1. BiTeCl, two-dimensional structure, uniaxial strain of -0.8% parallel to the shortest primitive vector: SevenNet-0 (machine-learned potential) total energy per atom referenced to zero strain 0.192 meV atom⁻¹, uniaxial stress (tension positive) -0.142 N/m
2. MnFeNi6 (Fm-3m), -2.25% biaxial strain in the (001) plane: GGA-PBE calculated electronic band gap 0.00 eV
3. ordered ZnS0.875Se0.125 (P3m1), ε_biax = +0.75% in the (0001) plane: Stillinger-Weber (force field) total energy per atom referenced to zero strain 0.762 meV atom⁻¹, mean biaxial stress (tension positive) 0.813 GPa
4. Rb2VW3O12 (Cm): r²SCAN magnetic moment per atom 0.06 μB/atom